First-principles data

Crystal  Space group  System  Functional  Remark  Result
MgNiC2O6  R-3  -  DFT-r2SCAN  doubtful  mean electron effective mass 3.65 electron masses
PtTiO₄  Cmmm, orthorhombic  -  r2SCAN+D3(BJ)  -  onset of strong absorption (10 per μm) 2.302 eV; reflectance at 589 nm 30.26 %; refractive index at 589 nm 3.432; extinction coefficient at 589 nm 0.201; refractive index at 193 nm 2.298; extinction coefficient at 193 nm 1.563
Al₄InRu₅  P4/mmm, tetragonal  -  PET-OMAD-S (machine-learned potential)  -  bulk modulus 198 GPa
PtTa₈  I4/mmm, tetragonal  -  DFT-r2SCAN  -  calculated band gap 0.00 eV
OsZr₂Si₂  C2/m, monoclinic  in the Zr₂FeSi₂ lattice  r2SCAN+rVV10  -  calculated band gap 0.00 eV
In₅AgCu₃  I-4m2, tetragonal  shear strain of +1.5% between the [001] and [100] directions  DFT-PBEsol  -  calculated band gap 0.00 eV
Ru₄CrV₅  P4/mmm, tetragonal  -  r2SCAN+rVV10  -  volume 13.0 Å³ per atom
AlGaNi₂Sr  I-4m2, tetragonal  -  DFT-PBEsol  -  elastic constant C33 125.2 GPa; elastic constant C44 46.68 GPa; Poisson's ratio (Hill average) 0.327; longitudinal speed of sound in a polycrystal 4.744 km/s; transverse speed of sound in a polycrystal 2.403 km/s; elastic Debye temperature 310.4 K